Crystal, System, Functional, Remark, Migration volume (positive if pressure raises the barrier) [Å³], Slope of the migration barrier with tensile biaxial strain in the (001) plane [meV/%], Slope of the migration barrier with tensile strain under uniaxial stress along [100] of the tetragonal cell (minimum over orientations) [meV/%], Slope of the migration barrier with tensile strain under uniaxial stress along [100] of the tetragonal cell (maximum over orientations) [meV/%]
CuAu-type InGaAs2, "diffusion of interstitial He, an ordered alloy, path: the lowest for long-range travel within one plane, charge 0", HSE06, a rival form or path lies close; not checked against measurements, 2.2, -11, -21, 10